Computed values

Within G0W0@r²SCAN (with r²SCAN's spin-orbit coupling added), Rb2Sn2O3 in Pm-3m is found to have a calculated E_g^dir (G0W0+SOC) of 3.28 eV and a lowest direct bandgap relative to the fundamental bandgap (one-shot GW with spin-orbit interaction) of 0.38 eV. potassium bismuth sulfide in C2/c was studied in G0W0@r²SCAN (with r²SCAN's spin-orbit coupling added), where its calculated E_g^dir (G0W0+SOC) equals 2.15 eV and its lowest direct bandgap relative to the fundamental bandgap (one-shot GW with spin-orbit interaction) equals 0.00 eV.